- tetragonal Sr2MnSnO6 [I4/m], under biaxial strain of +2.4% in the (001) plane, other dimensions fixed: r²SCAN largest single-site spin moment (m_max) 2.667 Bohr magnetons, strain energy Es 16.44 meV per atom, avg. in-plane stress (+ = tension) 8.559 GPa
- trigonal SrLaCu2P2 [P-3m1]: r²SCAN crystal density 5.649 g/cm³, average nearest-neighbor distance 2.612 Å, lattice constant a 4.056 Å, cell parameter along the c axis 8.572 Å, mean bond length between the Cu site and its 3 nearest neighbours 2.343 Å
- monoclinic CuAu2Ag6Sn3 [C2/m]: HSE DOS near EF (about ±0.4 eV) 0.268 states/eV per atom, maximum zone-centre vibrational frequency of the computational cell 150.3 cm^-1
- HfZr2S5Se [P3m1]: HSE06+D3(BJ) calculated band gap 1.13 eV
- tetragonal SrPdAuSi2 [I-4m2], ε_[110] = +2.4%, uniaxial: HSE frequency of the lowest Γ-point optical mode (negative values denote imaginary frequencies) 47.13 cm^-1
- rhombohedral Y6WO12 [R-3], ε_[0001] = -1.2%, uniaxial: GGA-PBEsol frequency of the lowest Γ-point optical mode (negative values denote imaginary frequencies) 110.0 cm^-1
- tetragonal RbKMgH4 [I4mm], at p = 20 GPa: GGA-PBEsol static εr 6.2
- tetragonal CdGe4Te5 [I4/mmm]: r²SCAN crystal density 6.426 g/cm³, average nearest-neighbor distance 2.956 Å, lattice constant a 4.235 Å, cell parameter along the c axis 30.00 Å, mean bond length between the Ge site and its 6 nearest neighbours 2.993 Å
- cubic TiNb [Fd-3m]: MS0 volume per atom 17.4 A^3/atom
- tetragonal CaAgIn [I4/mmm]: PET-OMat-S (machine-learned potential) frequency of the lowest Γ-point optical mode (negative values denote imaginary frequencies) 61.87 cm^-1
- Bi3SbSSeTe4 [Cm]: LDA (remark: doubtful: it includes the strain energy of another functional's geometry) enthalpy of formation -0.20 eV per atom
- monoclinic Zr8AgAuIn2 [C2/m]: GGA-PBEsol polycrystalline longitudinal sound velocity 4.261 km/s, transverse acoustic velocity vT in polycrystalline form 2.062 km/s, Debye temperature (elastic) 250.7 K
- In4N3P [P3m1]: r²SCAN DOS near EF (about ±0.2 eV) 0.076 states/eV per atom
- tetragonal V2NiPd5 [I4/mmm]: PET-OMat-S (machine-learned potential) bulk modulus K 179 GPa
- rhombohedral In7As2Sb5 [R3m], ε_[11-20] = +0.75%, uniaxial: GGA-PBEsol frequency of the lowest Γ-point optical mode (negative values denote imaginary frequencies) 20.04 cm^-1
- rhombohedral TlGaCl6 [R-3]: r²SCAN orientationally averaged electronic relative permittivity εr,∞ 4.779, n_avg (long-wavelength limit, mean over directions) 2.186